Calculated properties

Crystal	Symmetry	System	Functional	Remark	Result
GaAlAs2 (P-4m2) with C on 6.25% of the Al sites (6.8×10²⁰ cm⁻³)	-	ordered alloy, periodic array of neutral dopants, at the undoped r2SCAN lattice, no spin-orbit coupling	r²SCAN	not checked against measurements	height of the zone-center valley above the bottom of the conduction band in the pure host 0.074 eV; Δ(EΓ − Ec) of the Γ conduction valley on doping 0.201 eV; energy of the conduction valley at 0.94 along Γ→M above the CBM, undoped host 0.304 eV; doping-induced change in the separation from the CB minimum of the conduction valley at 0.94 along Γ→M 0.044 eV
wurtzite GaN	P6_3mc	nearest-neighbor Si_Ga–V_Ga pair, net spin 2 μB at charge 0 and 1 μB at charge -1	HISS	the spin is unsure; such values missed their lab check	vertical emission energy for radiative electron capture at charge state 0 1.39 eV; vertical excitation energy from the defect level to the CBM, initial charge state -1 2.84 eV; classical (Franck-Condon) emission energy for radiative hole capture at charge -1 1.22 eV; E_opt (vertical), hole photoionization to the valence band from charge 0 2.67 eV
amorphous Si3N4 substrate covered with NH2 at 4.3 per nm² and NH at 4.3 per nm²	-	etch step (*N)SiF3 + HF(g) → *NH + SiF4(g) (HF breaking the last Si-N back bond; once the site has reacted with 2 HF; the site also has a dative bond to *NH2), at the Si that starts bonded to F at 1.61, F at 1.61, F at 1.63, N at 1.73 and N at 2.15 Å, whose 1.73 Å bond breaks, 1.16 nm² cell	HSE06-D3(BJ)//r2SCAN+rVV10	not checked against measurements; one patch of a glass that a learned potential made; one site of one small amorphous model; the surface is metastable, as it has a lower form	adsorption energy E_ads before reaction (negative = exothermic) -0.84 eV
amorphous GeO2	-	reaction Ge-O + HBr → Ge-Br + H-O of one molecule with one Ge-O bond, at one 1.74 Å bond picked for a low transition state, with the attacked Ge bonded to 4 O, and the leaving O to 2 Ge at an angle of 131° to the bond	PBE0-D3(BJ) on r2SCAN+rVV10 geometries	a learned potential made the glass; the attacked bond doesn't fully break	theoretical Γ-point band gap of the product supercell 3.98 eV
Se_S–V_S complex with both defects in the same S plane of free-standing monolayer 2H-MoS2	-	-	HSE06	such sites, shapes and spins missed their lab check	total spin moment, charge state -1 1 μB; nearest-neighbour Se–Mo distance in charge state -1 2.50 Å; net atomic charge of Se from Bader analysis, charge state -1 -0.50 e
AlP (aluminum phosphide)	F-43m	in tension along [111], other stresses relaxed	RPBE	not checked against measurements	engineering tensile strain at peak stress 16.4 %
monoclinic Ga2O3	-	nearest-neighbor Be_Ga–V_O pair, on the Ga site with 4 O neighbours at a mean 1.84 Å and the O site with 3 Ga neighbours at a mean 1.91 Å, net spin 1 μB at charge 0 and 0 μB at charge -1, in a metastable form at charge -1	HSE06	one charge is never the lowest (negative U); from an extrapolated curve; such values missed their lab check	structural relaxation energy of the q = -1 state from the atomic positions of the q = 0 state 1.23 eV; Huang–Rhys factor for lattice relaxation after the charge-state change 0 → -1, evaluated in charge state -1 44
bare monoclinic HfO2(-111)	-	reaction ZrCp(NMe2)3 → Zr(C5H5)(NMe2)2* + NMe2* (dissociative adsorption), 1.31 nm² cell	RPBE//r2SCAN+rVV10	r2SCAN+rVV10 missed its lab check on barriers; a more strongly bound state lies off this path	activation energy with respect to the adsorbed reactant -0.03 eV; Ea,overall (largest energy increase from any state to a later one) 1.25 eV
one Au atom adsorbed on a monolayer of h-BN	-	-	GGA-PBEsol	the same calculation in r2SCAN+rVV10 missed its lab check on barriers	adatom migration barrier for hopping in the most favourable direction 0.054 eV
amorphous gallium zinc oxide with an atomic Ga:Zn ratio of 1:1	-	Ga atom (with a share of the trapped electrons; neighbours O at 1.87, 1.88 and 2.03 Å; H at 1.99 Å; nearest metal Zn at 2.40 Å; 1.72 Å from the defect) at an O vacancy holding one H (charge -1; as H on metal; the missing O was bonded to 2 Ga and 1 Zn; nearest metals Ga at 1.7 Å, Ga at 2.0 Å, Zn at 2.2 Å, Ga at 3.6 Å and Ga at 3.6 Å)	r²SCAN	a learned potential made the glass; metals trap two of the electrons	gain ΔNs in sphere-integrated s-state occupation, referenced to the same atom in the defect-free system 0.07
Ti2N	P42/mnm	La migration by the vacancy mechanism, on Ti's site, paired with a vacancy of Ti	optB86b-vdW on r2SCAN geometries	not checked against measurements; the host rearranges differently round the pair and the lone vacancy	vacancy–solute binding energy, positive for attraction 1.95 eV
Sb2Te3	R-3m	tetradymite structure, in tension along [0001], other stresses relaxed	optB88-vdW	not checked against measurements	engineering tensile strain at peak stress 10.8 %
initially clean GaAs(110) with 5.9 Cl atoms added per nm²	-	recoil ejection of GaCl from the surface, kick along the outward normal to the group GaCl as a whole, which has 2 Ga-As and 1 Ga-Cl bonds to the surface and whose Ga lies 1.95 Å below the highest atom, 1.35 nm² cell at 0 K, one trajectory after a recoil of 4.296 eV	r2SCAN molecular dynamics	-	maximum magnitude of the restoring force acting on the outgoing GaCl 2.55 eV/Å; distance risen by the GaCl when the restoring force peaks 0.910 Å; ejection angle from the surface normal as the GaCl clears the surface 26 degrees; E∥ of GaCl as it clears the surface 0.10 eV; rovibrational kinetic energy of GaCl as it clears the surface 0.20 eV; kinetic energy in the slab upon escape of the GaCl species 0.45 eV
Ti-doped Zn2SnO4 (P4122), 6.25% Ti_Zn, 1.5×10²¹ cm⁻³	-	periodic array of neutral dopants, site beside 6 O, at the undoped r2SCAN lattice, site symmetry 2, no spin-orbit coupling	TASK on r2SCAN geometries	not checked against measurements	mean energy of the third-lowest majority-spin Ti d level in the conduction band above the valence band edge 4.48 eV; bottom of the third-lowest majority-spin Ti d level in the conduction band (above the valence band edge) 4.34 eV; top of the third-lowest majority-spin Ti d level in the conduction band (above the valence band edge) 4.74 eV; occupation of the third-lowest majority-spin Ti d level in the CB 1 %; share on Ti of the third-lowest majority-spin Ti d level in the conduction band 81 %
amorphous indium zinc oxide with an atomic In:Zn ratio of 1:5	-	Zn atom (bonded to 4 O; to 5 O without the defect; 3.73 Å from the defect) at interstitial H (charge -1; as H on metal; nearest metals Zn at 1.6 Å, Zn at 1.6 Å, Zn at 2.6 Å, Zn at 2.7 Å and Zn at 2.9 Å)	HSE06 on r2SCAN geometries	such values missed their lab check; a learned potential made the glass; the structure isn't a minimum in HSE06; usually not the lowest form at this charge; includes a lasting rearrangement of the glass	⁶⁷Zn NMR quadrupolar coupling parameter C_Q -20.9 MHz
perovskite SrHfO3 with 1 In for Hf and 1 Ta for Hf in 8 formula units	-	lowest arrangement found, stress-free, space group P-1, pseudocubic axes a ≤ b ≤ c	PBEsol on r2SCAN+rVV10 geometries	not checked against measurements	average a-axis dynamical effective charge of oxygen -2.70 e; avg. O Born effective charge (BEC, bb component) -2.72 e; site-averaged BEC of O along c -2.70 e
amorphous multicomponent oxide with In, Ga and Zn cations in a mole ratio of 3:2:1	-	O atom (bonded to 2 In and 2 Ga; 3.65 Å from the defect) at an O vacancy (charge +2; the missing O was bonded to 1 In and 2 Ga; nearest metals In at 2.2 Å, Ga at 2.4 Å, Ga at 3.2 Å, In at 3.7 Å and Ga at 3.8 Å)	LAK on r2SCAN geometries	such values missed their lab check; a learned potential made the glass	¹⁷O quadrupole coupling C_Q (eQV_zz/h) 2.66 MHz
tetragonal (P42/nmc) Hf0.5Zr0.5O2 with Ba on 6.25% of the cation sites and compensating vacancies on 3.12% of the O sites	-	clamped to the polar phase's (111) plane at 0% biaxial strain, in its own lowest orientation, one quasi-random Hf15Zr15Ba2O62 cell	r2SCAN+rVV10	not checked against measurements; the tetragonal cell is distorted, and is tetragonal only on average	pseudocubic short-axis length 5.103 Å; intermediate pseudocubic lattice constant 5.171 Å; longest pseudocubic lattice constant 5.197 Å
gaseous Sc(NH2)(NEtMe)2	-	name: amidobis(ethylmethylamido)scandium	binary-encounter-Bethe (BEB) theory on Hartree-Fock orbitals with an ωB97M-V threshold	not checked against measurements	total electron-impact ionization cross section Q_ion(50 eV) 25.4 Å²; total electron-impact ionization cross section Q_ion(70 eV) 27.0 Å²; total electron-impact ionization cross section Q_ion(100 eV) 26.5 Å²; total electron-impact ionization cross section Q_ion(200 eV) 21.1 Å²; total electron-impact ionization cross section Q_ion(500 eV) 12.4 Å²; total electron-impact ionization cross section Q_ion(1000 eV) 7.56 Å²
GeF3-NHGe(OH)3 + OH⁻ reaction in water (Ge–N cleavage, cluster model of an oxidized Ge nitride surface)	-	3 further explicit waters, etchant at 1 mol/L, associative path	ωB97M-V/C-PCM//B3LYP-D4	this method missed its lab check	Gibbs energy of activation at 25 °C taken as the largest increase from the reactants or any preceding minimum 43.0 kJ/mol; base-10 logarithm of the per-bond Eyring rate in s⁻¹ at 25 °C and an etchant concentration of 1 mol L⁻¹ 5.3
chlorinated α-phase Al2O3(0001) bearing 5.1 terminal chlorine (Cl) and 5.1 bridging OH groups per nm²	-	Si atom (in C4H13N2Si; bonded to H and 2 N, and to O of the surface) of the adsorbed product of the step O-H* + SiH(NMe2)3 → O-SiH(NMe2)2* + HNMe2, coverage 0.73 per nm²	PBEsol ΔSCF on r2SCAN+rVV10 geometries	its lab check passed, but had no case like this; the product may have lower forms	Si 2p3/2 binding energy (referenced to the vacuum level of the adsorbate-free surface, calibrated to one measured line) 108.45 eV
the aqueous oxidation of the Si-Si bond of Si(OH)3-Si(OH)3 (a cluster model of silicon) by HO2⁻	-	3 further explicit waters, etchant at 1 mol/L, an alternative to the lowest path found, multistep oxidation	ωB97M-V/SMD//B3LYP-D4	this method missed its lab check	Gibbs energy of activation at 25 °C taken as the largest increase from the reactants or any preceding minimum 29.7 kJ/mol
HfZrO4	Pc	Ta on Hf's site, polar orthorhombic phase, Hf and Zr in alternate (001) planes, charge -1, spin 1, about C1 symmetry, nucleus: Zr with 7 O at 2.05 to 2.33 Å, 3.36 Å from the atom with the most spin	DD-PBE0 on HSE06 geometries	not checked against measurements	quadrupolar coupling constant of ⁹¹Zr 18.9 MHz
bare InAs(110)	-	reaction Si2Cl6 → SiCl3* + SiCl3* (dissociative adsorption; SiCl3 = trichlorosilyl), 1.57 nm² cell	RPBE//r2SCAN+rVV10	not checked against measurements	E_ads before reaction (negative = bound) 0.82 eV; reaction energy relative to the separated reactants 0.18 eV
(V_O + H) near the interface of β-Ga2O3(-201) with overlying amorphous Al2O3	-	6.0 Å into the β-Ga2O3 from interface 1	HSE06	one site in one model; a metastable level; the passivant doesn't stay bonded at the defect; its depth differs with its charge; this method missed its lab check	E(+3/+2) − EV(β-Ga2O3) 3.63 eV
amorphous multicomponent oxide with In, Ga and Zn cations in a mole ratio of 2:3:1	-	O atom (bonded to 1 In and 2 Ga; 2.84 Å from the defect) at interstitial H (charge +1; as a hydroxyl; nearest metals Ga at 2.3 Å, Ga at 2.6 Å, In at 2.6 Å, In at 3.0 Å and Ga at 3.0 Å)	r²SCAN	such values missed their lab check; a learned potential made the glass	¹⁷O quadrupole coupling C_Q (eQV_zz/h) 5.23 MHz; EFG asymmetry parameter η 0.29
dimerized Si(100)-(2×1) with one terminal Si-H bond per dimer atom	-	etch step (*Si)2(*SiH)CF + HF(g) → (*Si)2CHF + *SiHF (HF breaking the C-Si dimer bond; C in place of the reacting Si atom), 1.18 nm² cell	HSE06-D3(BJ)//r2SCAN+rVV10	not checked against measurements	adsorption energy E_ads before reaction (negative = exothermic) -0.33 eV
Cu interstitial near the amorphous HfO2/amorphous In3GaZn2O8 interface	-	0.5 Å into the amorphous In3GaZn2O8 from interface 2, bonded to 4 O + 1 Zn at charge +3, bonded to 2 O + 1 Zn at charge +1	HSE06	one site in one model; the glass itself may hold the carrier; includes a wider rearrangement of the stack; not converged with the cell's size	thermodynamic charge-state transition energy (+3/+2) measured from the valence band top of amorphous In3GaZn2O8 0.51 eV; (+3/+2) charge transition level below the CBM of amorphous In3GaZn2O8 1.75 eV; thermodynamic charge-state transition energy (+3/+2) measured from the valence band top of amorphous HfO2 0.49 eV; (+3/+2) charge transition level below the CBM of amorphous HfO2 5.06 eV
Pb at the Σ5 (310)[001] symmetric tilt grain boundary in bcc Mo	-	one solute atom per 0.78 nm²	r²SCAN	only its sign was checked against measurements	free-surface minus interface segregation energy per solute atom (Rice-Wang, negative = embrittling), with the most stable site on either fracture surface -3.05 eV; change in ideal work of separation per area, solute in its most stable free-surface site on either side -0.62 J m-2
one adsorbed nickel atom at a step with a triangular microfacet (B type) on the (0001) surface of hafnium	-	-	GGA-PBEsol	-	energy at the lower step edge relative to the terrace -0.508 eV
bare tetragonal SrTiO3(001), SrO-ended	-	ordered monolayer of the sulfonic acid C4H10O3S (R-SO3H → RSO3* + H*, R = butyl, H* on a surface anion), 2.2 molecules per nm², 2 per cell	BEEF-vdW on rev-vdW-DF2 geometries	not checked against measurements	reaction energy per molecule relative to the uncoated surface and gas-phase molecules (negative = favorable) -3.14 eV
amorphous multicomponent oxide with In, Ga and Zn cations in a mole ratio of 3:1:1	-	O atom (bonded to 4 In; 3.26 Å from the defect) at an O vacancy holding two H (charge 0; as two H on metals; the missing O was bonded to 4 In; nearest metals In at 2.1 Å, In at 2.2 Å, In at 2.4 Å, In at 2.6 Å and In at 3.8 Å)	r²SCAN	not checked against measurements; a learned potential made the glass; the structure isn't a minimum in HSE06; with the core hole its sign may differ	initial-state O 1s core-level shift (CLS) from the mean O binding energy in the defect-free film 0.38 eV; initial-state ΔBE(O 1s) vs. the same atom without the defect -0.04 eV